crystal, space group, case, lab value, theory, remark, surface energy γ [J m-2]
Fe1 Mn1 (101) surface, "P4/mmm, tetragonal", 9.9 Å thin film, -, MEAM (force field), -, 1.65
Ag1 Cu1 Li4 Sb2 (11-20) surface, "R3m, rhombohedral", 4.6 Å thin film, -, SevenNet-l3i5 (machine-learned potential), -, 0.38
C3 Hf2 Ti1 (010) surface, "Immm, orthorhombic", 4.5 Å thin film, -, DFT-r2SCAN, doubtful: it includes the strain energy of another functional's geometry, 1.88
BaPI, Cc, "(010) surface, 12.7 Å film", -, DFT-PBE, "doubtful: the cells may differ in a second way, such as a distortion that only some of them made, so their differences needn't come from the stated change", -0.36
Mg2CdZn3O6, P31m, "(10-10) surface, 9.9 Å film", -, DFT-r2SCAN, -, 1.29
beta-brass (CuZn), "Pm-3m, cubic", "(110) surface, 6.3 Å thin film", -, DFT (LDA), doubtful: it includes the strain energy of another functional's geometry, 1.90
Hg3 S1 Te2 (11-20) surface, "P3m1, trigonal", 4.5 Å thin film, -, PET-MAD-S 1.6 (machine-learned potential), -, 0.13
ordered W0.5Mo0.5Si2 (110) surface, "C2/m, monoclinic", 11.8 Å thin film, -, AM05, doubtful: it includes the strain energy of another functional's geometry, 2.60
Ga1 O3 Sc1 (001) surface, "Pnma, orthorhombic", 7.5 Å thin film, -, DFT-PBEsol, -, 1.51
B1 Ga1 P2 (11-20) surface, "P3m1, trigonal", 3.5 Å thin film, -, DFT-PBEsol, -, 0.55
Ag1 Au2 Pt3 (010) surface, "Amm2, orthorhombic", 6.9 Å thin film, -, EAM (force field), -, 1.68
S2 Sb2 Sn1 Te2 (10-11) surface, "R-3m, rhombohedral", 3.5 Å thin film, -, DFT-r2SCAN, -, 0.34
Ca1 Cu1 P1 (11-20) surface, "P63/mmc, hexagonal", 8.0 Å thin film, -, SevenNet-l3i5 (machine-learned potential), -, 0.97
IrNiGeSi, Pmc21, "(010) surface, 17.8 Å film", -, rev-vdW-DF2, doubtful: it includes the strain energy of another functional's geometry, 2.67
ordered W0.5Mo0.5 (100) surface, "Cmmm, orthorhombic", 9.4 Å thin film, -, PET-MAD-S 1.6 (machine-learned potential), -, 3.84
hexagonal close-packed aluminium (10-10) surface, -, 7.4 Å thin film, Al (Fm-3m): mean surface energy 0.98 J/m², MACE-MPA-0 (machine-learned potential), -, 0.76
L10 CoPt (110) surface, -, 7.5 Å thin film, -, PET-OMat-S (machine-learned potential), -, 2.18
Br6 Cd1 Cs2 Mg1 (10-10) surface, "P-3m1, trigonal", 19.7 Å thin film, -, DFT-PBEsol, -, 0.09
Be2 Cd2 Hg1 Te5 (11-20) surface, "R3m, rhombohedral", 4.3 Å thin film, -, DFT-r2SCAN, doubtful: it includes the strain energy of another functional's geometry, 0.13
Co2 Pd1 Si6 (10-11) surface, "P-3m1, trigonal", 9.3 Å thin film, -, DFT (LDA), -, 1.43
α-cristobalite silicon(IV) oxide (001) surface, "P41212, tetragonal", 5.3 Å thin film, "SiO2 (amorphous): mean surface energy 0.259 J/m² (296 K, surface enthalpy, dried precipitated silica gel, heat of solution calorimetry)", Vashishta (force field), -, 0.33
Ga1 In1 Mg1 O4 (11-20) surface, "R3m, rhombohedral", 8.3 Å thin film, -, PBE+D3, doubtful: it includes the strain energy of another functional's geometry, 1.39
Pb4SnS3Te2, I4mm, "(010) surface, 9.3 Å film", -, PET-OMAD-S (machine-learned potential), -, 0.24
ZrTiO4, Pmn21, "(100) surface, 7.8 Å film", -, DFT-PBEsol, -, 0.49